scandium aluminum nitride Sc5Al3N8 (P2/m, #10), C_N defect (site 2 of 4), 1 in every 16 substituted by DFT (PBEsol) -> substitution energy E_sub 4.19 eV
intermetallic LaPdCd (P31m, #157), Li_Pd defect (next to 3 Cd and 6 La), 1 in every 9 substituted by HSE06 hybrid DFT -> density of states within about 0.4 eV of the Fermi energy 0.612 states/eV per atom